Computed values

r2SCAN+rVV10 gives the etch step (*O)2SiF2 + HF(g) → (*O)SiF3 + *OH (HF breaking the Si-O back bond; once the site has reacted with 1 HF) on amorphous SiO2 with 4.1 OH per nm² (at a site where one Si atom starts bonded to F at 1.57, F at 1.57, O at 1.61, O at 1.61 Å, 1.45 nm² cell) (remark: one patch of a glass that a learned potential made; one site of one small amorphous model; the surface is metastable, as it has a lower form) a length of the Si–F bond formed in the reaction, in the product geometry of 1.57 angstrom and a length of the O–H bond formed in the reaction, in the product geometry of 0.96 angstrom.